Benchmark for Sr4OCl6 (P63mc)

Density: calculated: r2SCAN+rVV10 3.48 g/cm³; r²SCAN 3.41 g/cm³ | lab: 3.44 g/cm³ (hexagonal, directly measured density); 3.47 g/cm³ (hexagonal, X-ray density)